Simulation summary

At the optB88-vdW level, Ta5C3Sb2 (space group #166) shows a calculated energy band gap of 0.00 eV.
According to HISS, NiTi (space group #147) has a calculated energy band gap of 0.00 eV. When NiTi (austenite, Pm-3m) is measured, the band gap is 0 eV (metallic, no gap).
According to mBJ, Au4InGaAl2S8 (space group #38) has a calculated energy band gap of 1.03 eV.
At the mBEEF level, Pt7Ni (space group #225) ([111] axis strained uniaxially by -2%) shows a calculated energy band gap of 0.00 eV.